With RPBE//rev-vdW-DF2, we obtain for the reaction Ru(tmm)(CO)3* → Ru(tmm)(CO)2* + CO* on Ru(0001) precovered with 3.1 tmm per nm² (1.59 nm² cell, tmm: trimethylenemethane) (remark: getting through the layer probably has a higher barrier) a transition-state level on the energy profile, with the gas-phase reactant as zero of 4.02 eV.
Calculations on BH2Br(ads) → BHBr(ads) + H(ads) on the Mo(111) surface with rev-vdW-DF2 (remark: this method missed its lab check; only an estimate, as no saddle converged; a reactant or product has no intact minimum) yield a transition-state level on the energy profile, with the gas-phase reactant as zero of -2.40 eV.
Calculations on the reaction Ir(EtCp)(chd)* → Ir(cyclo[C(CHCH3)CHCHCHCH])(chd)* + H* on Ir(111) precovered with 5.0 O per nm² (1.61 nm² cell, chd: 1,3-cyclohexadiene) with r2SCAN+rVV10//rev-vdW-DF2 (remark: the same calculation in rev-vdW-DF2 missed its lab check on clean surfaces' barriers; any barrier to entering the layer is left out) yield a transition-state level on the energy profile, with the gas-phase reactant as zero of -1.13 eV.
With RPBE//rev-vdW-DF2, we obtain for the reaction Rh(acac)3* → Rh(acac)2* + acac* on Rh(111) precovered with 2.5 CH3 per nm² (1.57 nm² cell, acac: acetylacetonate) (remark: the layer rearranges into a higher form than its reference, and a lower one may exist; the search may have missed a lower arrangement of the layer; any barrier to entering the layer is left out; DFT didn't follow the whole path; the saddle is mainly another motion than the bond's breaking) a transition-state level on the energy profile, with the gas-phase reactant as zero of 2.84 eV.
Calculations on bond scission in SiBr3I* yielding SiBr2I* + Br* on hexagonal MoSi2(10-11) terminated by Si atoms with RPBE//rev-vdW-DF2 (remark: the surface itself rearranges) yield a transition-state level on the energy profile, with the gas-phase reactant as zero of 1.10 eV.